formula & case & functional & remark & shortest adsorbate-surface O(ads)···Zn(surf) contact (non-bonded) [Å] & largest Δd(Mo-C) on adsorption [Å] \\
\hline
Mo(CO)6 adsorbed on fluorinated wurtzite ZnO(10-10), with 11.9 F per nm² & coverage 0.75 per nm², intact & r2SCAN+rVV10 & the surface is metastable, as it has a lower form & 2.90 & -0.021 \\